Computed values

| Crystal | Space group | Method | Refractive index | n_max − n_min |
|---|---|---|---|---|
| MgSi2O5 | Pbcn, orthorhombic | r2SCAN, of the electrons alone, at long wavelengths | 1.580 | 0.014 |
| ZnSc3InGa4TiO15 | C2 | r2SCAN, of the electrons alone, at long wavelengths | 2.007 | 0.108 |
| GaCrSiO5 | Pnma | HSE06, on the structure from r2SCAN, of the electrons alone, at long wavelengths | 1.822 | 0.086 |
| RaHfN2 | Pna21, orthorhombic | r2SCAN, of the electrons alone, at long wavelengths | 2.387 | 0.053 |